r2SCAN+U gives KMn4NCl6 [Pma2] a V/N of 24.5 Å3/atom. GGA-PBE predicts that Ag3VSe4 [#215] has a V/N of 29.9 Å3/atom.